First-principles data

At the rVV10 level, Cl1 H1 S1 Ti1 (space group No. 160) ((0001) biaxial strain, ε = -0.8%) shows a harmonic mean of the directional hole effective masses of 1.149 mₑ, a strain-induced change in total energy of 1.355 meV/atom and a ⟨σ∥⟩ (tension positive) of -1.834 GPa. According to PBEsol+SOC, Ag1 Lu1 O1 Se1 (space group No. 129) has a harmonic mean of the directional hole effective masses of 0.282 mₑ. At the LDA level, C4H4I2HgN2 (space group No. 15) (remark: doubtful: it relaxed to a cell whose proportions differ from the given one's by over 8%) shows a harmonic mean of the directional hole effective masses of 0.517 mₑ. At the TASK level, ordered MoS0.25Se1.5Te0.25 (space group No. 8) shows a harmonic mean of the directional hole effective masses of 0.961 mₑ. At the r²SCAN+rVV10 level, Al2 Mg3 O6 (space group No. 160) shows a harmonic mean of the directional hole effective masses of 2.953 mₑ. At the r²SCAN level, Br4 In1 Na2 Tl1 (space group No. 74) shows a harmonic mean of the directional hole effective masses of 1.810 mₑ. According to r²SCAN+D4, PN2Cl5 (space group P1) (remark: doubtful) has a harmonic mean of the directional hole effective masses of 5.311 mₑ. At the HSE06 level, hexagonal SrNiO3 ((11-20) biaxial strain, ε = +1.6%) (remark: doubtful) shows a harmonic mean of the directional hole effective masses of 3.992 mₑ.